ωB97M-V//ωB97X-D3(BJ) predicts that the gas-phase dissociation CrS3⁻ → CrS2⁻ + S (remark: not checked against measurements; unsure, as CCSD(T) disagrees; spin-contaminated) has a dissociation energy at 0 K of 3.12 eV.